{"compound": "amorphous InGaZnO4 of low density (4.75 g/cm³)", "system": "H atom (of a hydroxyl; nearest O at 0.971 and 2.58 Å; its O has Zn at 2.08 Å (which has 4 O), Zn at 2.13 Å (4 O), In at 2.17 Å (5 O)) at interstitial H (charge -1; as a hydroxyl; nearest metals Zn at 2.5 Å, In at 2.6 Å, Zn at 2.6 Å, In at 3.0 Å and Zn at 3.0 Å)", "method": "LAK on r2SCAN geometries", "remark": "such values missed their lab check, which had only other elements; a learned potential made the glass; it may ionize in a larger cell; metals trap two of the electrons, and in HSE06 such forms are almost never as stable as charge +1", "quadrupolar coupling C_Q(²H) [MHz]": 0.285, "electric field gradient asymmetry parameter": 0.05}